First-principles data

| Formula | Case | Functional | PE gain (t = 10.28 fs) [eV] | PE gain (t = 22.81 fs) [eV] | PE gain (t = 38.21 fs) [eV] | PE gain (t = 55.81 fs) [eV] | PE gain (t = 80.01 fs) [eV] |
|---|---|---|---|---|---|---|---|
| H/Si(111) (initially one H atop each surface Si) with 0.9 × 10¹⁴ cm⁻² of added HCl | recoil ejection of Cl from the surface, 4.902 eV Cl recoil perpendicular to and away from the surface, site 0.15 Å below the outermost atom, 1 Cl–Si surface bond, cell area 1.15 nm², 0 K, one run | r²SCAN molecular dynamics | 0.92 | 2.10 | 3.08 | 3.74 | 4.07 |